First-principles data

Within r2SCAN+rVV10, the $\mathrm{Si_{Sn}}$ defect in cubic Cu1 Pd1 Sc1 Sn1 (F$\bar{4}$3m) (1 of 8 replaced) is found to have an electronic density of states near the Fermi level (within about 0.4 eV) of 0.329 states/eV per atom. The $\mathrm{Ni_{Cu}}$ defect (next to 8 Al and 3 Co) in trigonal Al6 Co1 Cu2 Ir1 (P3m1) (12.5% Ni-doped) was studied in mBEEF, where its electronic density of states near the Fermi level (within about 0.4 eV) equals 0.299 states/eV per atom.